compound; symmetry; functional; result
Tl3BiTe; P21/m; r2SCAN+rVV10; N(E_F) 0.061 per eV per atom
orthorhombic LuNpPO; Pmc21; r²SCAN; "Np 5f electron count per atom (filled states) 4.1; mean energy of the filled neptunium 5f states measured from the Fermi level -1.00 eV; P 3p electron count per atom (filled states) 3.8; mean energy of the filled phosphorus 3p states measured from the Fermi level -2.91 eV; O 2p electron count per atom (filled states) 4.8; mean energy of the filled oxygen 2p states measured from the Fermi level -6.16 eV"
cubic Ba2AgBi; Fm-3m; r2SCAN+rVV10; "Pugh ratio (K/G) 1.73; longitudinal sound velocity 2.86 km s⁻¹; transverse wave speed c_T 1.63 km s⁻¹; Debye sound velocity v_D 1.82 km s⁻¹; Debye temperature θ_D 163 K; minimal lattice thermal conductivity (k_min) 0.31 W/mK"
orthorhombic LaGaOS2; Pca21; r²SCAN; "E_above_hull 0.0 meV/atom; cohesive energy per atom 5.27 eV per atom; calculated density 4.75 g/cc"
Ac2HfP2N6; R-3m; r²SCAN; "P 3p electron count per atom (filled states) 1.6; occupied P 3p band center relative to the valence band maximum -5.79 eV; N 2p electron count per atom (filled states) 4.2; occupied N 2p band center relative to the valence band maximum -3.22 eV"
orthorhombic HgP2; Pna21; r2SCAN with spin–orbit coupling; "valence-band spin-splitting energy 0.00 meV; energy separation of the spin-split conduction bands 0.00 meV"
monoclinic C6H15Cl3N3Sc; P21/m; r2SCAN+rVV10; "⟨q_Bader⟩(N) -1.16 e; ⟨q_Bader⟩(H) 0.06 e; ⟨q_Bader⟩(Sc) 1.99 e; ⟨q_Bader⟩(C) 0.46 e; ⟨q_Bader⟩(Cl) -0.73 e"
triclinic Tl4ZrS4; P-1; r2SCAN+rVV10; "⟨q_Bader⟩(Tl) 0.55 e; ⟨q_Bader⟩(Zr) 2.19 e; ⟨q_Bader⟩(S) -1.10 e"
cubic Fe7Pt; Im-3m; r²SCAN; "d_NN(Fe–Fe) 2.52 Å; d_NN(Fe–Pt) 2.52 Å"
orthorhombic LiYb(CN2)2; Pbcn; r²SCAN; "E_above_hull 0.0 meV/atom; cohesive energy per atom 5.50 eV per atom; calculated density 4.29 g/cc; formation energy per atom including spin-orbit coupling -0.767 eV per atom"
orthorhombic Sr3GeSe4; Pmn21; r2SCAN+rVV10; "hole mass parallel to the c-axis 0.55 mₑ; effective hole mass parallel to b 0.56 mₑ; a-axis hole mass m_h,a 6.0 mₑ"
Li2ScNpS4; P2/m; r²SCAN; DOS at E_F with SOC 0.03 per eV per atom
tetragonal Pd4Pt5Al4; I4/m; r²SCAN; "real part of the dielectric function at 633 nm -7.1; optical dielectric constant (imaginary part, 633 nm) 21"
cubic Zr3NbO; Pm-3m; r²SCAN; "L* (CIELAB colour) 81; CIELAB a* 2; yellowness (b*) 1; C* 2"
orthorhombic HfNb5; Cmmm; r²SCAN; N(E_F) 1.35 per eV per atom
orthorhombic Y2PtAgAl4; Amm2; r²SCAN; "Al 3p electron count per atom (filled states) 2.3; mean energy of the filled aluminum 3p states measured from the Fermi level -3.04 eV"
Li2CoSn3O8; R-3m; r2SCAN+U shifted to the HSE06 gap; "refractive index at 589 nm (E ⊥ c) 1.90; n (E ∥ c, λ = 589 nm) 1.88"
monoclinic MoZn; P21/m; r²SCAN; "abs(C_Q) for Zn 11.4 MHz; maximum zinc nuclear quadrupole resonance (NQR) frequency 3.02 MHz"
tetragonal Y2Ir4AlSn3; P-4m2; r²SCAN; "reflectivity (450 nm) 46 %; reflectivity (550 nm) 48 %; reflectivity (633 nm) 50 %; reflectivity (650 nm) 51 %"
orthorhombic ZrNi5Pt6; Cmmm; r²SCAN; Zr magnetic moment -0.09 Bohr magnetons
orthorhombic RbLaCuSe3; Cmcm; r2SCAN+rVV10; cell volume per atom 29 Å³/atom
tetragonal AlSbSeCl4; I-4; r2SCAN+rVV10; "d_NN(Al–Cl) 2.12 Å; d_NN(Sb–Se) 2.68 Å"
Tl4CrPu3S8; R-3m; r2SCAN+rVV10; magnetic polarization J 0.52 T
orthorhombic Fe2O(BO3); Pmc21; r2SCAN+U; "largest local spin moment inside an integration sphere 3.90 Bohr magnetons; mean spin-splitting energy over the uppermost 1 eV of the occupied bands 0.001 eV; splitting between spin-up and spin-down bands averaged over the bottom 1 eV of empty states 0.00 eV; E(best non-AM order) − E(best AM order) 0.5 meV per magnetic atom"
orthorhombic YPt2Al; Pnma; r²SCAN; "optical absorption per unit volume of a small spherical particle in water between 400 and 700 nm 15 μm²/μm³; optical absorption per unit volume of a small spherical particle in water between 700 and 1350 nm 6.1 μm²/μm³"
cubic CaIrP; P213; r²SCAN; "G-modulus 29.6 GPa; Young's modulus of elasticity 81.8 GPa; lateral contraction ratio ν 0.38; calculated density 7.40 g/cc; bulk modulus 113 GPa; universal anisotropic index 1.2"
monoclinic NiSnSbO6; C2/c; r2SCAN+U; "Pugh ratio (K/G) 2.06; longitudinal sound velocity 6.13 km s⁻¹; transverse wave speed c_T 3.33 km s⁻¹; Debye sound velocity v_D 3.71 km s⁻¹; Debye temperature θ_D 490 K; minimal lattice thermal conductivity (k_min) 1.4 W/mK"
Sr2PbI6; C2/m; r2SCAN+rVV10; "⟨q_Bader⟩(Sr) 1.54 e; ⟨q_Bader⟩(Pb) 1.01 e; ⟨q_Bader⟩(I) -0.68 e"
monoclinic RbNiPdF6; C2; r2SCAN+U; "F 2p electron count per atom (filled states) 5.6; occupied F 2p band center relative to the valence band maximum -3.89 eV"
cubic PtGa8O8; Fm-3m; r²SCAN; "O 2p electron count per atom (filled states) 4.9; occupied O 2p band center relative to the valence band maximum -4.27 eV"
orthorhombic CsDyZnTe3; Cmcm; r2SCAN+rVV10; "electron mass parallel to the a-axis 0.21 mₑ; electron m* (∥ c) 1.1 mₑ; m_e*[010] 5.3 mₑ"
tetragonal BaNi2Si2; I4/mmm; r²SCAN; "ε_2^inter(3 eV) 6.9; ε_2^inter(5 eV) 8.0"